Computed values

Hf1 O4 Zr1 in P21, Na at the Zr position, alloy with ordered site occupancies | HSE (remark: this charge state isn't settled) | distance between Na and its nearest neighbor O in the -3 charge state: 2.18 angstrom | off-centre displacement of the Na atom at charge -3: 0.06 angstrom